According to DFT-r2SCAN, AlLuSi (#63) (r2SCAN structure, axes a < c < b) has a ballistic conductance per unit area across the (001) plane of 0.372 ×10¹⁵ S/m², a ballistic conductance per unit area across the (100) plane of 0.528 ×10¹⁵ S/m², a ballistic conductance per unit area across the (010) plane of 0.288 ×10¹⁵ S/m², a ballistic conductance per unit area across the (110) plane of 0.501 ×10¹⁵ S/m², a ballistic conductance per unit area across the (101) plane of 0.472 ×10¹⁵ S/m² and a ballistic conductance per unit area across the (011) plane of 0.364 ×10¹⁵ S/m².
At the r2SCAN+rVV10 level, polar orthorhombic (Pca21) ZrO$_2$ with La on 6.25% of the cation sites and Ta on 6.25% of the cation sites (stress-free, one quasi-random Zr28La2Ta2O64 cell, uniform polarization reversal through the tetragonal structure) shows a transition-state cell volume normalised by the number of cation sites of 34.62 Å³ and a calculated E$_g$ (at the transition state) of 4.29 eV.
At the r2SCAN+rVV10 level, a free-standing (001) film of 12 cation layers cut from polar orthorhombic (Pca21) Hf0.5Zr0.5O2 (polar axis c, Hf and Zr in alternate planes, with 1 × (OH⁻ added on the positive face and H⁺ added on the negative face) per 26 Å² cell) (remark: not checked against measurements; rough, as the bare film leaves this phase) shows a ΔE$_{rxn}$ per pair of charges added to the faces (clean-slab reference, H$_2$O consumed, exothermic if negative) of -2.056 eV.
According to r2SCAN on r2SCAN+rVV10 geometries, a W atom (bonded to 6 F, and to O of the surface) of intact adsorbed WF6 on Ru(0001) with one hcp-bound O atom per four top-layer Ru atoms (2×2 periodicity) (coverage 0.99 per nm²) (remark: partly dissociated, with a bond stretched by over 18%; a bond of the surface opens) has a ground-state q$_{Bader}$(W) of 3.28 e, a Bader charge of W with the core hole (hole charge included) of 3.01 e and an adsorbate's uptake of Bader electrons in response to core ionisation (overstates the charge transfer) of 0.97.
At the harmonic transition-state theory on optB88-vdW//rev-vdW-DF2 level, the surface reaction BNB_ads → BN_ads + B_ads on single-crystal Mo(110) (remark: the same calculation in rev-vdW-DF2 missed its lab check on barriers) shows a log10(k$_f$/s⁻¹) at 200 °C of 0.4, a log10(k$_f$/s⁻¹) at 300 °C of 2.6, a log10(k$_f$/s⁻¹) at 400 °C of 4.1 and a log10(k$_{rev}$/s⁻¹) at 300 °C, per site at unit coverages of 3.5.
At the RPBE//r2SCAN+rVV10 level, the etch step (*Si)2(*SiH)SiF + HF(g) → (*Si)2SiF2 + *SiH2 (HF breaking the Si-Si dimer bond; doped with As; As in place of a subsurface Si, two bonds from the site) on H-Si(100) surface (2×1, 1 H on each dimer atom) (1.18 nm² cell) (remark: not checked against measurements; a state is metallic, and so sensitive to the k-mesh; for very heavy doping, and the dopant's effect is uncertain by about 0.1 eV) shows an energy of the product state with respect to the non-interacting reactants of -0.85 eV.
At the DFT-r2SCAN level, N on O's site in HfSiO4 (I41/amd) (charge -1) (remark: such values missed their lab check) shows an initial-state O 1s ΔBE referenced to the defect-free host (1 atom, distance to defect center 2.5 Å, algebraic minimum over 2 nonequivalent sites at that distance) of -0.60 eV, an initial-state ΔE$_B$(O 1s) w.r.t. perfect crystal (one atom at r = 2.5 Å from defect center, higher-valued of 2 site types at this r) of -0.47 eV, an initial-state O 1s BE shift vs. the perfect crystal (avg. of 2 atoms, 2.8 Å from defect center) of -0.45 eV, an initial-state O 1s BE shift vs. the perfect crystal (avg. of 4 atoms, 2.9 Å from defect center) of -0.39 eV, an initial-state O 1s BE shift vs. the perfect crystal (avg. of 2 atoms, 3.1 Å from defect center) of -0.36 eV and an initial-state O 1s core-level shift ΔE$_B$ with respect to the perfect crystal for the atom at 3.4 Å from the defect centre of -0.25 eV.
At the HSE06 on r2SCAN geometries level, the coherent twin boundary on (111) in SiC (F-43m) (a rotation twin, under 2% compressive biaxial strain in the plane) shows a change in electron potential energy across the fault in the direction of the cation face of 0.110 eV.
At the RPBE//rev-vdW-DF2 level, TiP-type HfP (P63/mmc) (remark: not checked against measurements) shows a ΔG$_f$(200 °C) in the harmonic approximation, relative to solid Hf and black P of -1.255 eV per atom, a ΔG$_f$(300 °C) in the harmonic approximation, relative to solid Hf and black P of -1.249 eV per atom and a ΔG$_f$(400 °C) in the harmonic approximation, relative to solid Hf and black P of -1.244 eV per atom.
According to dielectric-dependent range-separated hybrid r2SCAN, Cr_Mo defect in a free-standing 2H-MoTe$_2$ monolayer (remark: the defect holds the carrier little better than the perfect sheet does; such values missed their lab check) has a trap level E$_t$ − E$_v$ (-1/-2) of 1.97 eV, a trap depth E$_c$ − E$_t$ (-1/-2) of -0.07 eV and a position of the -1/-2 defect transition level relative to E$_{vac}$ of -3.43 eV.
At the scalar-relativistic MP2 level, a pair of neutral Cr and W atoms in vacuum (lowest electronic state found, relative to the separate atoms) (remark: not checked against measurements; lacks spin-orbit coupling, which matters here) shows an interaction energy at a separation of 1.1 Å of 63.58 eV and an interaction energy at a separation of 2 Å of -0.510 eV.
At the PBEsol + a Boltzmann size-effect model level, AlB2-type TaB2 (P6/mmm) (averaged over orientations, single crystal with fully diffuse surfaces) (remark: not checked against measurements; its bulk resistivity comes from a calculation that missed its lab check) shows an electrical resistivity as a 5 nm thin film at 295 K of 14.9 uOhm cm, an electrical resistivity as a 10 nm thin film at 295 K of 12.0 uOhm cm, an electrical resistivity as a 20 nm thin film at 295 K of 10.6 uOhm cm and an electrical resistivity as a 50 nm thin film at 295 K of 9.74 uOhm cm.
At the RPBE//r2SCAN+rVV10 level, F-substituted β-Si$_3$N$_4$(0001) (6.0 F/nm² and 6.0 NH/nm² before substitution, 1.3 N/nm² removed, 3 F added per N removed) (1.50 nm² cell) (remark: a rebuilt layer, which a real surface needn't reach) shows a ΔV$_{vac}$ relative to the unmodified surface, referenced to the bulk-like potential in the slab interior of 0.40 eV.
At the rev-vdW-DF2 level, CH$_2$CH(a) → CH$_2$(a) + CH(a) on the tungsten (110) surface (remark: this method missed its lab check) shows a forward activation barrier from the adsorbed reactant of 0.86 eV.
At the r2SCAN+rVV10 level, F2 adsorbed on amorphous HfO2 with 6.7 OH per nm² (coverage 0.84 per nm², reacted: split into 2 × F (on Hf), 1 F-F bond opened) (remark: one small patch, and a learned potential made the glass) shows an E$_{ads}$,nl (nonlocal dispersion part of the adsorption energy) of -0.14 eV.
According to DFT-HSE06, a Mg$_{i}$ center in anosovite-type Ta$_3$N$_5$ (remark: a further charge may be stable; a lower state may be missing; this method missed its lab check) has a most positive stable charge of 2 e and a q$_{min}$ (lowest stable charge state) of 0.00 e.
At the transition-state theory on r2SCAN+rVV10 level, the reaction Ru(tmm)(CO)3 → Ru(tmm)(CO)2* + CO* (Ru(tmm)(CO)3 = tricarbonyl(trimethylenemethane)ruthenium) at a full inhibitor layer of HCOOH (bound by HCOOH → CHO2* + ½ H2; 5.6 per nm²), less one molecule per cell, on clean TiN (100) facet (1.78 nm² cell, gas at 10 Pa) (remark: not checked against measurements; from a constrained structure, not a true saddle; its electronic state is in doubt; the product can fall back, so it assumes a further step that takes 1 s; the top may be a constrained point on the way into the layer; with estimated vibrations) shows a log10 of the site-normalized net reaction rate in s⁻¹ at 150 °C, with competing channels neglected of -13.3, a log10 of the site-normalized net reaction rate in s⁻¹ at 250 °C, with competing channels neglected of -13.4 and a log10 of the site-normalized net reaction rate in s⁻¹ at 350 °C, with competing channels neglected of -13.4.
According to r2SCAN on r2SCAN+rVV10 geometries, an In atom (in C2H6InO3; bonded to 2 C, and to O of the surface) of the adsorbed product of the step O-InMe2* + O3 → O-InMe(CH2-OOOH)* (earlier: InMe3 binds at O-H and loses Me as CH4) on low-cristobalite SiO$_2$ (101) facet terminated by single silanols at 4.9/nm² (coverage 0.61 per nm²) (remark: the product may have lower forms) has a ground-state q$_{Bader}$(In) of 1.43 e, a Bader charge of In with the core hole (hole charge included) of 1.82 e and an adsorbate's uptake of Bader electrons in response to core ionisation (overstates the charge transfer) of 0.17.
According to harmonic transition-state theory on rev-vdW-DF2, the reaction CCHCH2CCCHCHC* → CCH2CHC* + CCHCHC* on Ir(111) (remark: this method missed its lab check on barriers) has a log10(k$_f$/s⁻¹) at 200 °C of -2.2, a log10(k$_f$/s⁻¹) at 300 °C of 0.5, a log10(k$_f$/s⁻¹) at 400 °C of 2.4 and a log10(k$_{rev}$/s⁻¹) at 300 °C, per site at unit coverages of -0.3.
According to scalar-relativistic r2SCAN, a pair of neutral V and Ge atoms in vacuum (lowest electronic state found, the interaction energy over the bare nuclei's repulsion) (remark: not checked against measurements) has an interatomic screening function at 0.25 Å separation of 0.187, an interatomic screening function at 0.3 Å separation of 0.146, an interatomic screening function at 0.35 Å separation of 0.117, an interatomic screening function at 0.4 Å separation of 0.0946, an interatomic screening function at 0.45 Å separation of 0.0739 and an interatomic screening function at 0.5 Å separation of 0.0581.
According to rev-vdW-DF2, the reaction AlH(CH3)2* → Al(CH3)2* + H* on Al/Ni-terminated NiAl(110) precovered with 8.5 CO per nm² (0.94 nm² cell) (remark: this method missed its lab check on clean surfaces' barriers; any barrier to entering the layer is left out) has an E$_{TS}$ relative to the gas-phase reactant of -0.65 eV.
According to rev-vdW-DF2, SiMe2(NMe2)2 adsorbed on bare Co(0001) (coverage 1.19 per nm², intact) (remark: the same calculation in r2SCAN+rVV10 missed its lab check) has a ΔE$_{ads}$ (negative means binding) of -1.12 eV.
According to ωB97M-V/C-PCM//B3LYP-D4, the aqueous reaction H2O + SiH(OH)(SiH3)(OSiH3) → Si(OH)2(SiH3)(OSiH3) + H2 (undissociated molecules at 1 mol/L in pure water, no explicit solvent) (remark: checked against only a few measurements) has a ΔG$_{rxn}$ at 25 °C of -100.3 kJ/mol.
According to ωB97M-V//ωB97X-D3(BJ), the gas-phase dissociative ionization e⁻ + Se(iPr)2 → Se(iPr)⁺ + iPr + 2 e⁻ (remark: not checked against measurements) has a 0 K thermochemical limit for the reaction of 11.04 eV.
According to harmonic transition-state theory on optB88-vdW//rev-vdW-DF2, the surface reaction SiH$_3$I_ads → SiH$_2$I_ads + H_ads on single-crystal Cu(111) (remark: the same calculation in rev-vdW-DF2 missed its lab check on barriers) has a log10(k$_f$/s⁻¹) at 200 °C of 13.0, a log10(k$_f$/s⁻¹) at 300 °C of 13.0, a log10(k$_f$/s⁻¹) at 400 °C of 13.1, a log10(k$_{rev}$/s⁻¹) at 300 °C, per site at unit coverages of 6.3 and a log10 γ at 300 °C, γ = reaction probability per gas-surface collision of 0.0.
According to B3LYP-D4/C-PCM, the third intermediate in the aqueous cleavage of the Si-N bond of Si(NH2)2(OH)-NHSiH3 (a cluster model of silicon nitride) by water (helped by H2SO4) (3 further explicit waters, etchant at 1 mol/L, its parts already together, associative path; at this point: adduct) has a Si–N_LG distance (LG: leaving group) of 1.843 Å.
At the HSE06 on r2SCAN geometries level, an O atom (bonded to 3 In and 1 Ga; 2.49 Å from the defect) at an O vacancy (charge +2; the missing O was bonded to 3 In; nearest metals In at 2.2 Å, In at 2.2 Å, In at 2.7 Å, In at 3.4 Å and In at 3.6 Å) in amorphous 3:1:1 indium-gallium-zinc oxide (remark: such values missed their lab check; a learned potential made the glass; includes a lasting rearrangement of the glass) shows a ¹⁷O quadrupolar coupling constant C_Q of -1.73 MHz.
According to RPBE, Ti (P63/mmc) (in shear on (0001) along [2-1-10], other stresses relaxed) (remark: not checked against measurements; in r2SCAN the structure is unstable, or nearly so, even before it's strained; sensitive to the electronic smearing; earlier instabilities weren't tested) has a γ$_{eng}$ at τ$_{peak}$ of 17.5 %.
According to ωB97M(2)//PBE0-D3(BJ), the gas-phase reaction InMe2(dmp) + HF → InMeF(dmp) + CH4 (dmp: 3-dimethylaminopropyl) (remark: not checked against measurements; the barrier from the reactants' complex may be much higher) has a ΔH‡ (298 K), one step, relative to separated reactants of 21.2 kJ/mol.
At the r2SCAN molecular dynamics level, one impact of a neutral 25 eV Ar atom on MoS$_2$ monolayer (incident along the normal, on a line that passes 0.98 Å from S at the top and 1.12 Å from Mo 1.6 Å below the top, slab at 0 K, depths below the host's highest atom, negative above it) (remark: one trajectory, not a mean) shows a kinetic energy carried by the projectile 1.2 fs into the trajectory of 25.02 eV, a kinetic energy carried by the projectile 7.1 fs into the trajectory of 24.91 eV, a kinetic energy carried by the projectile 13.1 fs into the trajectory of 23.99 eV, a kinetic energy carried by the projectile 19.3 fs into the trajectory of 19.80 eV, a kinetic energy carried by the projectile 26.6 fs into the trajectory of 10.88 eV and a kinetic energy carried by the projectile 39.6 fs into the trajectory of 3.02 eV.
According to DFT-r2SCAN, an As$_{Al}$ center in wurtzite AlN has a net atomic charge of As from Bader analysis, defect charge state +2 of 2.25 e, a net atomic charge of As from Bader analysis, defect charge state 0 of 1.30 e, a net atomic charge of As from Bader analysis, defect charge state -1 of 0.72 e and a net atomic charge of As from Bader analysis, defect charge state -2 of 0.17 e.
According to TASK, pseudomorphic AlAs on GaAs(001) (interface 2) (remark: not checked against measurements) has a conduction band offset (CBM of AlAs less that of GaAs) of 0.18 eV.